Computed values

* R-3c AlF3(0001) on Fdd2 PtF4(100): r2SCAN+rVV10 with HSE06 band edges VBO (film relative to the substrate) -2.34 eV, CBO (film relative to the substrate) 5.10 eV
* HfB₂(0001) [P6/mmm] on top of AlN(0001)B [P6₃mc], lattice match 2: r2SCAN+rVV10 (remark: this method failed a lab check: work of separation) work per unit area to separate the interface into two free surfaces 4.72 J/m²
* LaAlO₃(011̄2) [R3̄c] on top of Bi₂TeO₆(010) [Cmce]: r2SCAN+rVV10 minimum interfacial distance 2.13 Å
* interface between PdPt and amorphous ZrO₂: r2SCAN with HSE06 band edges (remark: a learned potential made the glass; doubtful) ΦBp 2.91 eV
* Zn₂Cr₇Se₃S₆ [P3̄1m]: r2SCAN+U magnetic moment per atom 1.56 μB/atom
* NaCl(100) [Fm3̄m] on top of Ba₂Bi₂O₅(100) [P2₁/c]: r2SCAN+rVV10 work per unit area to separate the interface into two free surfaces 0.298 J/m², minimum interfacial distance 2.32 Å, interface dipole (ID) 0.00191 eV
* tantalum cobalt boride (Ta₆CoB₂) [P6̄2m], (112̄0) facet, spin polarization neglected: r2SCAN surface energy 2.95 J/m²
* NbB(010) [Cmcm]/BN(110) [F4̄3m] stack, lattice match 2: r2SCAN+rVV10 with HSE06 band edges (remark: this method failed a lab check: a barrier's change between two metals on one substrate) ΦBn 2.96 eV, ΦBp 2.83 eV
* La₃TaO₇(001) [Cmcm] on top of SrTiO₃(110) [Pm3̄m]: r2SCAN+rVV10 work per unit area to separate the interface into two free surfaces 1.43 J/m², minimum interfacial distance 2.03 Å, interface dipole (ID) -0.957 eV
* Fm-3m BaF2(111) on Fdd2 Ag2O3(110): r2SCAN+rVV10 work per unit area to separate the interface into two free surfaces 0.509 J/m², minimum interfacial distance 2.32 Å, interface dipole (ID) -0.480 eV
* PbTiO₃/NaSbO₃, coherently strained to (001)-oriented CaTiO₃: a dielectric-dependent hybrid + SOC (remark: this method failed a lab check: barrier for electrons) CBO (second layer relative to the first layer) -0.649 eV
* Cs(110) [Im3̄m] on top of ZnS(110) [F4̄3m]: r2SCAN+rVV10 (remark: this method failed a lab check: work of separation) work per unit area to separate the interface into two free surfaces 0.709 J/m²